Calculated properties

According to r²SCAN, an O atom (bonded to 2 Ga and 1 Zn; 2.69 Å from the defect) at interstitial H (charge +1; as a hydroxyl; nearest metals Ga at 2.4 Å, Ga at 2.5 Å, Ga at 2.9 Å, Ga at 3.0 Å and Ga at 3.0 Å) in a-Ga-Zn-O (cation ratio Ga:Zn = 5:1) (remark: not checked against measurements; a learned potential made the glass; without the cell's charged background, about 0.2 eV higher per unit of positive charge; with the core hole its sign may differ) has an O 1s BE shift (initial state only) vs. mean O BE of the defect-free film of -0.27 eV and an O 1s BE shift (initial state only, same atom, defective minus pristine) of 0.25 eV.
At the r²SCAN level, an O atom (bonded to 1 In and 3 Zn; 3.62 Å from the defect) at an O vacancy (charge 0; the missing O was bonded to 4 Zn; nearest metals Zn at 1.6 Å, Zn at 1.8 Å, Zn at 1.8 Å, Zn at 2.2 Å and Zn at 2.7 Å) in a-In-Zn-O (cation ratio In:Zn = 1:5) (remark: not checked against measurements; a learned potential made the glass; it may ionize in a larger cell; with the core hole its sign may differ) shows an O 1s BE shift (initial state only) vs. mean O BE of the defect-free film of 0.13 eV and an O 1s BE shift (initial state only, same atom, defective minus pristine) of -0.08 eV.
According to r²SCAN, an O atom (bonded to 4 In; 2.83 Å from the defect) at an O vacancy holding two H (charge +2; as one H on metal and a hydroxyl; the missing O was bonded to 4 In; nearest metals In at 2.0 Å, In at 2.3 Å, In at 2.4 Å, In at 2.9 Å and In at 4.0 Å) in a-In2O3 (remark: not checked against measurements; a learned potential made the glass; without the cell's charged background, about 0.2 eV higher per unit of positive charge; with the core hole its sign may differ) has an O 1s BE shift (initial state only) vs. mean O BE of the defect-free film of -0.11 eV and an O 1s BE shift (initial state only, same atom, defective minus pristine) of 0.14 eV.
At the r²SCAN level, an O atom (bonded to 1 In, 1 Ga and 1 Zn; 2.88 Å from the defect) at interstitial H (charge +1; as a hydroxyl; nearest metals Ga at 2.5 Å, In at 2.7 Å, Zn at 2.8 Å, Ga at 3.1 Å and In at 3.1 Å) in In-Ga-Zn oxide (amorphous, 3:2:1 metal atomic ratio) (remark: not checked against measurements; a learned potential made the glass; includes a lasting rearrangement of the glass; without the cell's charged background, about 0.2 eV higher per unit of positive charge; with the core hole its sign may differ) shows an O 1s BE shift (initial state only) vs. mean O BE of the defect-free film of 0.01 eV and an O 1s BE shift (initial state only, same atom, defective minus pristine) of 0.21 eV.